Calculated properties

compound  space group  case  method  remark  result
InAl3As2Sb2  #160  (11-20) facet, 8.5 Å slab  HSE06  -  average distance from each atom to its closest neighbor 2.546 Å; film thickness (nucleus to nucleus) 7.162 Å; minimum atomic pair distance r_min 2.433 Å
VCoPtPd  #119  (100) facet, 5.6 Å slab  PBEsol  doubtful  average distance from each atom to its closest neighbor 2.574 Å; film thickness (nucleus to nucleus) 3.859 Å; minimum atomic pair distance r_min 2.539 Å
Fe3Ir  -  (100) film, about 8 Å thick ({0001} on the underlying hexagonal axes), with Co for the outermost Fe  PBEsol  doubtful  average distance from each atom to its closest neighbor 2.441 Å; distance between the outermost atomic planes 5.959 Å; nearest-neighbour separation between a substitutional atom and the host film 2.431 Å
V2MnPd8  -  (100) film, about 13 Å thick (on the ordered crystal's own axes), with Ni for the outermost Pd  PBEsol  doubtful  average distance from each atom to its closest neighbor 2.549 Å; distance between the outermost atomic planes 11.86 Å; nearest-neighbour separation between a substitutional atom and the host film 2.489 Å
Hf2FeCu  #225  (110) facet, 8.9 Å slab  r²SCAN  -  average distance from each atom to its closest neighbor 2.637 Å; film thickness (nucleus to nucleus) 6.781 Å; minimum atomic pair distance r_min 2.571 Å
MnAu2Ag6  #12  (001) facet, 6.0 Å slab  PBEsol  -  average distance from each atom to its closest neighbor 2.783 Å; film thickness (nucleus to nucleus) 3.998 Å; minimum atomic pair distance r_min 2.725 Å
Cd5S4Te  #119  (100) facet, 8.5 Å slab  HSE06  -  average distance from each atom to its closest neighbor 2.522 Å; film thickness (nucleus to nucleus) 7.633 Å; minimum atomic pair distance r_min 2.477 Å
CaAg2S2  P-3m1  (11-20) surface, 8.3 Å film  HSE06  -  average distance from each atom to its closest neighbor 2.603 Å; film thickness (nucleus to nucleus) 6.389 Å; minimum atomic pair distance r_min 2.547 Å
RhPt2Ni2Al5  -  (110) film, about 8 Å thick (on the ordered crystal's own axes), with Co for the outermost Pt  PBEsol  -  average distance from each atom to its closest neighbor 2.472 Å; distance between the outermost atomic planes 6.329 Å; nearest-neighbour separation between a substitutional atom and the host film 2.398 Å
BaZrPd2Sb2  #164  (11-20) facet, 6.8 Å slab  r²SCAN  -  average distance from each atom to its closest neighbor 2.823 Å; film thickness (nucleus to nucleus) 5.109 Å; minimum atomic pair distance r_min 2.656 Å
ScCoPdAl  #216  (110) facet, 6.5 Å slab  PBEsol  -  average distance from each atom to its closest neighbor 2.554 Å; film thickness (nucleus to nucleus) 4.640 Å; minimum atomic pair distance r_min 2.417 Å
Sr3AgIn  -  film with its surfaces parallel to the (001) planes, ~11 Å slab cut parallel to {110} of the tetragonal parent structure, with Ga occupying the outermost In sites  PBEsol  -  average distance from each atom to its closest neighbor 3.206 Å; distance between the outermost atomic planes 8.599 Å; nearest-neighbour separation between a substitutional atom and the host film 3.158 Å
Pd4Au3Al  #139  (100) facet, 4.1 Å slab  r²SCAN  -  average distance from each atom to its closest neighbor 2.602 Å; film thickness (nucleus to nucleus) 3.144 Å; minimum atomic pair distance r_min 2.464 Å
Zr2Nb2CN3  #160  (11-20) facet, 6.4 Å slab  r²SCAN  -  average distance from each atom to its closest neighbor 2.095 Å; film thickness (nucleus to nucleus) 4.818 Å; minimum atomic pair distance r_min 1.997 Å
MgZnS2  #62  (010) facet, 9.1 Å slab  HSE06  -  average distance from each atom to its closest neighbor 2.319 Å; film thickness (nucleus to nucleus) 7.795 Å; minimum atomic pair distance r_min 2.209 Å
Ba2GeBi2  #12  (010) facet, 4.6 Å slab  r²SCAN  -  average distance from each atom to its closest neighbor 3.048 Å; film thickness (nucleus to nucleus) 3.363 Å; minimum atomic pair distance r_min 2.816 Å
In5NP3As  #160  (11-20) facet, 4.1 Å slab  r²SCAN  -  average distance from each atom to its closest neighbor 2.376 Å; film thickness (nucleus to nucleus) 3.010 Å; minimum atomic pair distance r_min 2.068 Å
TaWO4  -  film with its surfaces parallel to the (100) planes, ~8 Å slab cut parallel to {001} of the tetragonal parent structure, with Ru occupying the outermost Ta sites  PBEsol  -  average distance from each atom to its closest neighbor 1.925 Å; distance between the outermost atomic planes 7.136 Å; nearest-neighbour separation between a substitutional atom and the host film 1.984 Å
Nb2TiSe6  #12  atomically thin sheet, N = 2 layers  r2SCAN+D3(BJ)  -  average distance from each atom to its closest neighbor 2.571 Å; distance between the outermost atomic planes 9.492 Å; average spacing between neighboring layers 6.179 Å
Sc2InGa2N5  #12  (010) facet, 9.0 Å slab  r²SCAN  -  average distance from each atom to its closest neighbor 2.113 Å; film thickness (nucleus to nucleus) 6.886 Å; minimum atomic pair distance r_min 2.059 Å
Ag4Cu  P4/nmm  (100) surface, 4.3 Å film  PBEsol  -  average distance from each atom to its closest neighbor 2.646 Å; minimum atomic pair distance r_min 2.379 Å
Ba5SSe4  #71  (100) facet, 9.2 Å slab  HSE06  -  average distance from each atom to its closest neighbor 3.111 Å; film thickness (nucleus to nucleus) 6.862 Å; minimum atomic pair distance r_min 3.013 Å
GaAl2N2P  P3m1  (11-20) surface, 8.3 Å film  r²SCAN  -  average distance from each atom to its closest neighbor 1.945 Å; film thickness (nucleus to nucleus) 8.047 Å; minimum atomic pair distance r_min 1.815 Å
Sr2NbN3  C2/c  (001) surface, 18.7 Å film  HSE06  -  average distance from each atom to its closest neighbor 2.124 Å; film thickness (nucleus to nucleus) 17.52 Å; minimum atomic pair distance r_min 1.840 Å